## ruthenium [P6₃/mmc], Cu_Ru-O_i pair, 96 atoms in the defect-free supercell
PBEsol on rescaled r2SCAN geometries results
remark: not checked against measurements; the interaction reaches far, so further shells and periodic images may matter
maximum binding energy among the configurations examined (attraction positive): 0.537 eV

## molybdenum [Im3̄m], interstitial-interstitial B–C complex, supercell: 108 sites, separation: 2.87 Å, shared host neighbors: 2, Mo neighbors: 6 for B, 6 for C
PBEsol on rescaled r2SCAN geometries results
remark: not checked against measurements; the interaction reaches far, so further shells and periodic images may matter
pair binding energy (positive when binding is favorable): 0.417 eV

## Cu [Fm-3m], Mn-F pair (Mn on Cu's site and F on Cu's site), 108-site supercell, 4.00 Å apart, on lattice sites 3.57 Å apart, sharing no host neighbours
DFT-r2SCAN results
remark: this method missed its lab check on indium's pairs in Cu and Ag
pair binding energy (positive when binding is favorable): -0.024 eV